orthorhombic Pb₅S₂Se₃ [Immm], neutral Va_Se (site 1 of 2), 30-atom simulation cell; r2SCAN; calculated largest eigenvalue gap in the neighborhood of the Fermi level: 0.341 eV; calculated energy gap between occupied and unoccupied states: 0.341 eV
Zr3Ta3Ir2 [R32]; LDA; density of states within about 0.4 eV of the Fermi energy: 0.835 states/eV per atom
orthorhombic Ag₂TeS(1 0 0) slab [Cmc2₁], slab thickness = 11.1 Å; HSE12s (remark: doubtful: this k-mesh is coarse for a metal); electron affinity χ: 4.29 eV
Ga8PAs4Sb3 [Cm], neutral Sb vacancy (site 3 of 3), 32-atom cell; optPBE-vdW; calculated energy gap between occupied and unoccupied states: 0.000 eV
trigonal Hf₂Pd₃In(101̄0) slab [P3̄m1], slab thickness = 12.0 Å; r2SCAN+rVV10; specific surface energy: 1.89 J m⁻²
monoclinic In₄Al₂N₅As [Cm], Zn_Al (4-fold site), site fraction 1/6; PBEsol; density of states within about 0.4 eV of the Fermi energy: 0.042 states/eV per atom
Mo2PtC [P-3m1]; PBEsol (remark: without LO-TO splitting); maximum zone-center phonon frequency (no LO-TO splitting): 684 cm-1
monoclinic NbMoS₃Se [Cm]; HSE06+D3(BJ); density of states within about 0.4 eV of the Fermi energy: 0.219 states/eV per atom; spin polarization near EF: 7.07 %; largest atomic spin magnetic moment: 0.364 μ_B
orthorhombic Sc₂SbBi(1 0 0) slab [Pbcm], slab thickness = 8.3 Å; PBEsol; density of states within about 0.2 eV of the Fermi energy: 0.252 states/eV per atom
hexagonal Sr₂CoCuP₂(112̄0) slab [P6̄m2], slab thickness = 5.9 Å; PBEsol; magnetic moment per atom: 0.10 μB/atom
Pt3Cu7 [C2/m]; HSE06; calculated bandgap energy: 0.00 eV
trigonal NbWSi₃C₅ [P3m1], neutral Va_C (site 4 of 5), 40-atom simulation cell; HISS+SOC; density of states within about 0.4 eV of the Fermi energy: 0.176 states/eV per atom
rhombohedral Sr₃CaIr₂Rh₆ [R3m]; r2SCAN; cell volume per atom: 18.7 Å^3/atom
6R-tantalum diselenide, Re_Ta (site 2 of 2), site fraction 1/8; HSE06; density of states within about 0.4 eV of the Fermi energy: 0.281 states/eV per atom
monoclinic PdNiSn(0 1 0) slab [P2₁/m], slab thickness = 9.4 Å; r2SCAN; specific surface energy: 1.44 J m⁻²
CsCl-type NpAs [Pm-3m], (110) surface, 7.3 Å film; PBEsol; mean nearest-neighbour (NN) spacing: 2.925 Å; vertical distance between the film's topmost and bottommost nuclei: 5.193 Å; shortest interatomic distance d_min: 2.867 Å
tetragonal Ti₂Te(0 0 1) slab [I4/mmm], slab thickness = 13.1 Å; PBEsol+DMFT; largest persistent d-electron local moment in the paramagnet: 0.963 μ_B; largest equal-time local magnetic moment of any d shell: 1.906 μ_B; quasiparticle mass enhancement factor m*/mb: 1.538
trigonal BaMgAg₂V₂O₈ [P3̄]; PBEsol; ΔHf: -2.17 eV atom⁻¹
LaSc2Al3 [P4/mmm]; LDA; density of states within about 0.2 eV of the Fermi energy: 0.539 states/eV per atom
orthorhombic V₃W₃Cr₂(0 1 0) slab [Immm], slab thickness = 4.3 Å; HSE06 (remark: doubtful: it includes the strain energy of another functional's geometry); specific surface energy: 3.44 J m⁻²
tetragonal Ti₄NO [I4₁md]; SevenNet-0 (machine-learned potential); lowest optical-branch frequency at the BZ center (negative for an imaginary mode): -39.26 cm-1
rhombohedral RuTlF₆(112̄0) slab [R3̄m], slab thickness = 7.7 Å; SCAN+rVV10; electron affinity χ: 6.54 eV
tetragonal SnSi₄CGe₄ [I4̄m2], B_C, site fraction 1/5; r2SCAN; substitution energy E_sub: -1.28 eV
monoclinic LuBiO₄ [C2/c], neutral Va_Lu, 24-atom simulation cell; SCAN+rVV10; net spin magnetisation per cell: 3 μ_B; largest atomic spin magnetic moment: 0.702 μ_B
MgZnSSe [Pm], I substituting for Se (site 4 of 4), 1 in 8; HLE16; net spin magnetisation per cell: 1.001 μ_B; largest atomic spin magnetic moment: 0.192 μ_B
triclinic As₂OS₂ [P1]; r2SCAN+D3(BJ); lattice parameter along the a axis: 4.377 Å; lattice parameter b: 5.484 Å; c: 8.744 Å
LaPdNiSb2 [P4/nmm], neutral Sb-on-Pd antisite, 30-atom cell, from the pure elements; r2SCAN+rVV10; ΔEf: 2.58 eV
Y2Ir4Ge3Si [P-4m2]; r2SCAN+SOC; density of states within about 0.4 eV of the Fermi energy: 0.438 states/eV per atom
SrAl2TiO6 [C2/c]; HSE06; calculated smallest valence-to-conduction band gap at the same k-point: 5.879 eV
trigonal LaAu₂AgAl₂(112̄0) slab [P3̄m1], slab thickness = 11.0 Å; r2SCAN; specific surface energy: 1.13 J m⁻²
CsTlTe [P3m1], (11-20) surface, 14.9 Å film; HISS+SOC; calculated smallest valence-to-conduction band gap at the same k-point: 1.628 eV
monoclinic ZnAl₂SnN₄ [Pm]; HSE06; calculated largest eigenvalue gap in the neighborhood of the Fermi level: 2.171 eV; calculated energy gap between occupied and unoccupied states: 2.171 eV